Formula	Symmetry	Case	Functional	Remark	Binding-energy shift of the Zn 2p photoemission peak from its position in the defect-free material [eV]
InGaZnO4	P2/m, no. 10	fluorine in an interstitial position (F_{i}), Ga and Zn ordered in rows, charge -1, atom: Zn with 5 O at 1.99 to 2.30 Å and 1 F at 2.02 Å, 2.0 Å from the defect	HSE06 ΔSCF on r2SCAN geometries	such values missed their lab check, which had only other elements	-0.48